DFT results

rhombohedral barium titanate, substitutional Rh on the Ti site; r2SCAN; Rh–O nearest-neighbour bond length for charge +2 1.93 Å; off-center displacement of Rh (charge state +2) 0.13 Å; Rh–O nearest-neighbour bond length for charge +1 1.90 Å; off-center displacement of Rh (charge state +1) 0.11 Å; Rh–O nearest-neighbour bond length for charge 0 1.98 Å; off-center displacement of Rh (charge state 0) 0.11 Å
zircon-type ZrSiO₄, substitutional Rh on the Zr site; r2SCAN (remark: this charge state isn't settled); Rh–O nearest-neighbour bond length for charge -2 2.21 Å; off-center displacement of Rh (charge state -2) 0.15 Å